DFT results

Calculations on orthorhombic ordered Mg0.25Cd0.75O (space group Pmn21) with DFT (r2SCAN) yield an incompressibility of 111 GPa.

With DFT (r2SCAN), we obtain for triclinic InAgSr4Te2O12 (space group P-1) an incompressibility of 126 GPa.

With r2SCAN+rVV10, we obtain for rhombohedral ScTlO2 (space group R-3m) an incompressibility of 117 GPa.

With r2SCAN+rVV10, we obtain for rhombohedral CoTh (space group R-3m) an incompressibility of 48 GPa.

Calculations on rhombohedral BiSc3B4O12 (space group R3) with DFT (r2SCAN) yield an incompressibility of 141 GPa.

Calculations on orthorhombic La2TeO6 (space group P212121) with DFT (PBEsol) yield an incompressibility of 114 GPa.

Calculations on monoclinic Al (space group Pm) with DFT (r2SCAN) yield an incompressibility of 55 GPa. In the lab, Al (Fm-3m) shows a bulk modulus of 70 GPa.

Calculations on rhombohedral GaGeSe (space group R-3m) with DFT (r2SCAN) yield an incompressibility of 28 GPa.

Calculations on monoclinic V2CdF12 (space group P21) with r2SCAN+U+rVV10 yield an incompressibility of 22 GPa.

Calculations on orthorhombic Ir12Th4K5Si12 (space group Cmmm) with r2SCAN+rVV10 yield an incompressibility of 27 GPa.

Calculations on orthorhombic Sn3HfO8 (space group Cmmm) with DFT (r2SCAN) yield an incompressibility of 212 GPa.

Calculations on Mo11Re2Ge2 (space group I4/mmm) with DFT (r2SCAN) yield an incompressibility of 262 GPa.